DFT results

Crystal & Space group & Case & Functional & Result \\
\hline
wurtzite AlP & - & (10$\bar{1}$0)-oriented surface, 13.4 Å thick & LAK & ionization energy 6.10 eV \\
Al$_{2}$GaP$_{2}$As & No. 156 & neutral Cu$_{\mathrm{i}}$ defect, supercell size: 24 atoms & HSE06 & computed gap between filled and empty levels 0.000 eV \\